HCHO adsorbed on amorphous SiO2 with 4.1 OH per nm², coverage 0.69 per nm², intact
functional: r²SCAN+rVV10
remark: one small patch, and a learned potential made the glass; the surface is metastable, as it has a lower form; at best metastable, as a reacted form is lower in r2SCAN+rVV10
deformation energy of the surface: 0.16 eV
deformation energy of the adsorbate: 0.01 eV
interaction energy of the deformed adsorbate and surface: -0.89 eV
nonlocal dispersion term of the adsorption energy: -0.15 eV
zero-point energy change on adsorption: 0.07 eV
highest harmonic wavenumber of the adsorbate: 3034 cm-1

gaseous AlMe2I, name: iododimethylaluminium
functional: ωB97X-D3(BJ)
zero-point energy: 1.970 eV

splitting of chemisorbed PH$_{2}$ into adsorbed PH and a hydrogen adatom on Si-terminated Mo$_{3}$Si(110)
functional: harmonic transition-state theory on rev-vdW-DF2
remark: this method missed its lab check on barriers
log10 of the forward rate constant in s⁻¹ (200 °C): 10.9
log10 of the forward rate constant in s⁻¹ (300 °C): 11.3
log10 of the forward rate constant in s⁻¹ (400 °C): 11.5
log10 of the backward rate constant in s⁻¹ (300 °C, per site at unit coverages): 7.9

wurtzite GaN in P63mc, Ag on Ga's site, charge -2, no free-carrier scattering, 1e20 defects/cm³, averaged over directions
functional: r²SCAN + T-matrix and Boltzmann transport
remark: this method missed its lab check on dopants that give free carriers; the defect's scattering is probably a little low
lattice thermal conductivity at 300 K (with only the defect's force-constant change): 102 W/(m K)

clean (111) facet of Cu, reaction acetone → C3H5O* + H* (by C-H scission), 0.88 nm² surface unit cell
functional: r²SCAN+rVV10
remark: this method missed its lab check on barriers
activation barrier (from the adsorbed state): 0.90 eV
transition-state energy (relative to the separated reactants): 0.29 eV

p(2×2)-O/Ir(111) (0.25 ML, fcc hollow), F atom (in C4F5; bonded to C; F-C 1.30 Å) of reacted hexafluorobutadiene (split into F (on Ir) and C4F5 (on Ir and O)), areal coverage of 0.98 per square nanometer
functional: PBEsol ΔSCF on r²SCAN+rVV10 geometries
remark: its lab check passed, but had no case like this; other products may be lower
core-level F 1s binding energy (from the Fermi level, calibrated to one measured line): 686.69 eV

SiF$_{3}$N(CH$_{3}$)$_{2}$(ads) on Si-terminated TiSi$_{2}$(111), C54 phase
functional: detailed balance with unit sticking on optB88-vdW//rev-vdW-DF2
remark: the same calculation in rev-vdW-DF2 missed its lab check on binding energies
log10 of the desorption rate constant in s⁻¹ (200 °C): 11.0
log10 of the desorption rate constant in s⁻¹ (300 °C): 11.9
log10 of the desorption rate constant in s⁻¹ (400 °C): 12.6

rhombohedral CaIr$_{3}$Si$_{7}$ in R$\bar{3}$c, r2SCAN-relaxed structure
functional: r²SCAN with spin–orbit coupling + Boltzmann transport with a constant relaxation time
remark: the same calculation in r2SCAN missed its lab check on Hall coefficients for a constant mean free path
ordinary weak-field Hall coefficient at 295 K (negative if electron-like) (field along a): 5.28 ×10⁻¹⁰ m³/C
ordinary weak-field Hall coefficient at 295 K (negative if electron-like) (field along c): 7.59 ×10⁻¹⁰ m³/C
ordinary weak-field Hall coefficient at 295 K (negative if electron-like) (averaged over directions): 6.05 ×10⁻¹⁰ m³/C